DFT results

formula; space group; case; theory; remark; result; lab value
AlC₂MgNi₆; #123; at 10 GPa; GGA-PBE; -; volume 10 Å³ per atom; -
rock-salt HLi; -; +2% uniaxial strain along [111]; GGA-PBE; -; "lattice constant a 4.027 Å; density 0.808 g/cm³; mean distance to the nearest neighbour 2.014 Å; shortest distance from H to its first shell of neighbours 2.014 Å; longest distance from H to its first shell of neighbours 2.014 Å; mean transverse strain -0.049 %"; "unstrained HLi (Fm-3m): density = 0.775 g/cm³ (298 K, X-ray lattice constant); unstrained HLi (NaCl type, Fm-3m): a = 4.08 Å (298 K)"
TaNbO5; Pm; +2% biaxial strain in the (001) plane; GGA-PBEsol; -; "energy relative to the unstrained cell 15.19 meV/atom; mean in-plane stress, positive in tension 9.027 GPa"; -
ordered Ga₀.₅Al₀.₅Sb; #160; -2% biaxial strain in the (0001) plane; DFT-LDA; -; "lattice constant a 4.208 Å; lattice constant c 21.27 Å; density 5.197 g/cm³; mean distance to the nearest neighbour 2.598 Å; shortest distance from Al to its first shell of neighbours 2.601 Å; longest distance from Al to its first shell of neighbours 2.638 Å"; -
HfO₆Pb₂Ti; #123; -; mBJ; -; hole mass (harmonic mean over directions) 0.542 m_e; -
ordered In₀.₅Ga₀.₅Se; #160; -; PET-OMat-S+D3(BJ) (machine-learned potential); -; bulk modulus 29 GPa; -
PbGeSe3; Cm; -; PBE0; -; theoretical band gap 0.6 eV; -
AgFeO₂; #166; +3% uniaxial strain along [1-100]; WC; -; "density of states within about 0.2 eV of the Fermi level 0.753 states/eV per atom; mean Fermi velocity 1.270 10⁵ m/s; spin polarisation near the Fermi level -91.72 %; largest spin moment on one atom 0.973 μB"; -
Fe2Mn3V4O18; P-1; -; PBE+U; -; largest spin moment on one atom 4.200 μB; -
cubic AlF₃; -; -; GGA-PBE; doubtful; hole mass (harmonic mean over directions) 2.330 m_e; -
CaO₂STi; #123; -; GGA-PBE; -; mean electron effective mass 0.46 electron masses; -
Ag₂CoCu; #10; on the lattice of CoNi2Cu; GGA-PBEsol; -; net magnetic moment 0.3 μB per atom; -